Simulation summary

## CrN2Nb2Ta (P4/nmm)
r²SCAN results
formation energy: -0.82 eV per atom

## Sc4GeS2 (P21/m), neutral Sc-on-Ge antisite, 28-atom cell
GGA-PBEsol results
density of states within about 0.4 eV of the Fermi level: 0.659 states/eV per atom

## FeCo3 (P-3m1)
r²SCAN results
density of states within about 0.2 eV of the Fermi level: 0.657 states/eV per atom
spin polarisation near the Fermi level: -61.85 %
largest spin moment on one atom: 2.820 μB

## CrMo8W2(1 0 0) slab (C2/m), 15.3 Å film
r²SCAN results
mean distance to the nearest neighbour: 2.634 Å
distance between the film's outermost nuclei: 14.27 Å
shortest distance between two atoms: 2.562 Å

## As2In5NP2 (Cm), neutral In-site vacancy (site 3 of 5), 30-atom cell, from the pure elements
HSE results
remark: doubtful: it includes the strain energy of another functional's geometry
formation energy: 3.23 eV

## Sc4InAlN6 (P3m1), Cd substituting for In, 1 in 4
r²SCAN results
calculated widest gap near the Fermi level: 1.030 eV
calculated gap between filled and empty levels: 0.000 eV

## alpha-GeSe, substitutional Nb impurity at the Ge site, 12.5% Nb
GGA-PBEsol results
remark: doubtful
net spin moment of the cell: 0.450 μB
largest spin moment on one atom: 0.296 μB

## Sn5Ge7 (P2), neutral Ge vacancy (site 4 of 4), 24-atom cell
r²SCAN results
mean outward shift of the defect site's first shell of neighbours: -0.261 Å
largest shift of a host atom: 0.491 Å

## BiLa2N, thin (100)-oriented layer, about 7 Å thick
LDA results
work function: 3.17 eV

## ordered Sc2In0.5Al0.5, thin (11-20)-oriented layer, about 7 Å thick, with Ga for the outermost Al
GGA-PBEsol results
calculated band gap: 0.00 eV

## Co2HfCSi (Cmcm)
r²SCAN results
lattice constant a: 3.415 Å
lattice constant b: 10.53 Å
lattice constant c: 6.538 Å

## AuCuMg4Rh2 (R-3m), neutral Cu-site vacancy, 32-atom cell, from the pure elements
HSE results
remark: doubtful: it includes the strain energy of another functional's geometry
formation energy: 0.51 eV

## B2CuO5Ra (C2), substitutional Al impurity at the Cu site, 12.5% Al
HSE results
remark: doubtful: the cell's symmetry or starting geometry may have kept it from a lower structure
calculated widest gap near the Fermi level: 2.643 eV

## P2PdW (P63/mmc)
PET-OMat-S (machine-learned potential) results
elastic constant C44: 77.73 GPa
Poisson's ratio (Hill average): 0.334
longitudinal speed of sound in a polycrystal: 5.120 km/s
transverse speed of sound in a polycrystal: 2.556 km/s
elastic Debye temperature: 343.2 K

## N3Sc2Zr(10-10) slab (P-3m1), 11.0 Å film
MS1 results
remark: doubtful: it includes the strain energy of another functional's geometry
surface energy: 2.71 J/m²

## AsRhTe(0 0 1) slab (P213), 6.2 Å film
HSEsol results
electron affinity: 4.45 eV

## As2Cu5SbSe8 (P1), middle pair
HISS results
remark: doubtful: it includes the strain energy of another functional's geometry
interaction energy of the pair (negative for attraction): -1.892 eV

## Li2O (Pnma), Se substituting for O, 1 in 16
SCAN0 results
calculated widest gap near the Fermi level: 7.782 eV
calculated gap between filled and empty levels: 7.782 eV
observed: undoped Li2O (Fm-3m): band gap = 8.0 eV (single crystal)

## BaCaMn2O5 (P4/mmm), substitutional Bi impurity at the Ca site, 1 in 4
GGA-PBEsol results
remark: not the ground state
density of states within about 0.4 eV of the Fermi level: 0.290 states/eV per atom
spin polarisation near the Fermi level: 22.84 %
net spin moment of the cell: 32.08 μB
largest spin moment on one atom: 3.278 μB

## CoGaSc2 (Fm-3m)
TM results
remark: not the ground state
density of states within about 0.4 eV of the Fermi level: 0.548 states/eV per atom
spin polarisation near the Fermi level: 8.00 %
largest spin moment on one atom: 1.458 μB

## S4Sc3 (P-1), substitutional Te impurity at the S site (5-fold site), 1 in 16
r²SCAN+D3(BJ) results
density of states within about 0.4 eV of the Fermi level: 0.321 states/eV per atom

## Sb3Se2 (R-3m), Te substituting for Se, 1 in 14
LDA results
density of states within about 0.4 eV of the Fermi level: 0.513 states/eV per atom

## C7Hf3Nb3Ti (Cm), neutral Nb-site vacancy (site 2 of 3), 42-atom cell, from the pure elements
r²SCAN results
formation energy: 6.25 eV

## Ga2Ir3Zn (P4/mmm)
r²SCAN+SOC results
remark: doubtful: it includes the strain energy of another functional's geometry
formation energy: -0.39 eV per atom